We ran r²SCAN on Hf4 Mo1 Pd3 (space group P4/mmm, No. 123) and found that its states at the Fermi level is 0.84 per eV per atom.
We ran r2SCAN+rVV10 on dicalcium nitride (Ca₂N) (space group P-3m1, No. 164) and found that its states at the Fermi level is 0.25 per eV per atom.
When Mn1 N1 Ni2 Zn1 (space group P4/mmm, No. 123) is calculated with r²SCAN, the states at the Fermi level is 0.44 per eV per atom.
When ordered W₀.₅Mo₀.₅ (space group P-1, No. 2) is calculated with r²SCAN, the states at the Fermi level is 0.44 per eV per atom.
When Ce5 N4 O1 (space group Immm, No. 71) is calculated with r²SCAN, the states at the Fermi level is 0.65 per eV per atom.
We ran r²SCAN on Au1 Er1 Ni4 (space group F-43m, No. 216) and found that its states at the Fermi level is 0.84 per eV per atom.
When MnPtZn2 (space group Pmmn) is calculated with r²SCAN, the states at the Fermi level is 0.28 per eV per atom.
We ran r²SCAN on Ge1 La4 Pd3 (space group Pmm2, No. 25) and found that its states at the Fermi level is 0.68 per eV per atom.
When RhIrB (space group Fdd2) is calculated with r²SCAN, the states at the Fermi level is 0.89 per eV per atom.
When La2PtSn (space group Amm2) is calculated with r²SCAN, the states at the Fermi level is 0.39 per eV per atom.
When Ni4Sb (space group Imma) is calculated with r²SCAN, the states at the Fermi level is 0.94 per eV per atom.
When VTe2 (space group R-3m) is calculated with r2SCAN+rVV10, the states at the Fermi level is 0.15 per eV per atom.
We ran r²SCAN on As4 Ir3 La2 Pd1 (space group P-4m2, No. 115) and found that its states at the Fermi level is 0.50 per eV per atom.
When TiTa (space group P4/mmm) is calculated with r²SCAN, the states at the Fermi level is 1.43 per eV per atom.
When MnPd3Au (space group C2/c) is calculated with r²SCAN, the states at the Fermi level is 0.37 per eV per atom.
When Ni10 Si2 Tb1 (space group P4/nmm, No. 129) is calculated with r²SCAN, the states at the Fermi level is 0.78 per eV per atom.
When Ca1 Ga2 Sb2 (space group P6₃/mmc, No. 194) is calculated with r2SCAN+rVV10, the states at the Fermi level is 0.033 per eV per atom.
When Ca2Pd3CuSi4 (space group P-4m2) is calculated with r²SCAN, the states at the Fermi level is 0.42 per eV per atom.
We ran r²SCAN on Al4 Ga1 Mg1 (space group Cmmm, No. 65) and found that its states at the Fermi level is 0.35 per eV per atom.
We ran r²SCAN on Ag2 Cu1 Zn5 (space group I4/mmm, No. 139) and found that its states at the Fermi level is 0.21 per eV per atom.
When Mg4Ag3In2 (space group C2/m) is calculated with r²SCAN, the states at the Fermi level is 0.29 per eV per atom.
When Al12 Ga1 Mg16 (space group R3m, No. 160) is calculated with r²SCAN, the states at the Fermi level is 0.35 per eV per atom.
We ran r2SCAN+rVV10 on S4 Sb1 Ta1 (space group P2/m, No. 10) and found that its states at the Fermi level is 0.15 per eV per atom.
When Au2 Co1 La5 N1 (space group Cmc2₁, No. 36) is calculated with r²SCAN, the states at the Fermi level is 0.66 per eV per atom.